Calculated properties

Task: estimate the DFT-r2SCAN result for NbRhAl in P6_3/mmc.
Answer: states at the Fermi level per eV per atom of its element (Nb 4d) 0.76, states at the Fermi level per eV per atom of its element (Rh 4d) 0.35 and states at the Fermi level per eV per atom of its element (Al 3p) 0.11

Task: estimate the DFT-r2SCAN result for CrMn2Co in P4/mmm.
Answer: states at the Fermi level per eV per atom of its element (Cr 3d) 0.28, states at the Fermi level per eV per atom of its element (Mn 3d) 0.14 and states at the Fermi level per eV per atom of its element (Co 3d) 0.094

Q: What does DFT-r2SCAN give for YFe2B2 in I4/mmm?
A: The states at the Fermi level per eV per atom of its element (Y 4d) is 0.24, the states at the Fermi level per eV per atom of its element (Fe 3d) is 0.50 and the states at the Fermi level per eV per atom of its element (B 2p) is 0.15.

Task: estimate the r2SCAN+rVV10 result for Zr3Se2 in I4/mmm.
Answer: states at the Fermi level per eV per atom of its element (Zr 4d) 0.50 and states at the Fermi level per eV per atom of its element (Se 4p) 0.042

Task: estimate the r2SCAN+rVV10 result for Fr5Sb2Br12 in C2/m.
Answer: states at the Fermi level per eV per atom of its element (Sb 5s) 0.70, states at the Fermi level per eV per atom of its element (Sb 5p) 0.011 and states at the Fermi level per eV per atom of its element (Br 4p) 0.41

Task: estimate the DFT-r2SCAN result for MnRuIr3 in C2/m.
Answer: states at the Fermi level per eV per atom of its element (Mn 3d) 0.49, states at the Fermi level per eV per atom of its element (Ru 4d) 1.06 and states at the Fermi level per eV per atom of its element (Ir 5d) 0.79

Task: estimate the DFT-r2SCAN result for Na2CuSe2 in Cmc2_1.
Answer: states at the Fermi level per eV per atom of its element (Cu 3d) 1.02 and states at the Fermi level per eV per atom of its element (Se 4p) 1.20

Task: estimate the DFT-r2SCAN result for Pd2AgZn9 in P4/mmm.
Answer: states at the Fermi level per eV per atom of its element (Pd 4d) 0.16, states at the Fermi level per eV per atom of its element (Ag 4d) 0.032 and states at the Fermi level per eV per atom of its element (Zn 3d) 0.006